First-principles data

Formula & System & Functional & Remark & Al–I distance in the transition state, breaking bond [angstrom] & Bader charge on the adsorbate in the transition state (net) [e] & ZPVE correction to the forward barrier height [eV] \\
\hline
elementary step AlI$_{3}$* → AlI$_{2}$* + I* on NiAl(110) (Al/Ni termination) precovered with 3.7 cyclopentadienyl (Cp) per nm² & 1.64 nm² cell & rev-vdW-DF2 & the barrier may be too high, as the path starts above the reactants' lowest state; the saddle has no imaginary mode on a rigid slab & 4.50 & 0.06 & -0.01 \\